Task: estimate the r²SCAN+rVV10 result for SiH3(NMe2) adsorbed on bare diamond(100), with symmetric dimers (2×1) (intact molecule, surface coverage 0.99 nm^-2) (remark: a lower magnetic state wasn't used; at best metastable, as a reacted form is lower in r2SCAN+rVV10).
Answer: shortest nonbonded distance from adsorbate N to surface C 2.82 Å and largest change in Si-N bond length on adsorption 0.021 Å